Computed values

We ran r²SCAN on oxygen vacancy with incorporated nitrogen near the interface between amorphous HfO2 and the amorphous In2O3 beneath it (within non-crystalline HfO2, 1.0 Å from interface no. 1) (remark: one site in one model; shallow levels aren't counted; the defect moves or rebonds away from this site; includes a wider rearrangement of the stack; a more oxidized form may be more stable) and found that its stable charge state at the a-In2O3 VBM is 5 e.